First-principles data

1. NbRuBi (F-43m): PBEsol elastic modulus C44 43.79 GPa, VRH Poisson's ratio 0.361, polycrystalline longitudinal sound velocity 4.618 km/s, isotropic aggregate VS 2.155 km/s, θD from elastic constants 265.1 K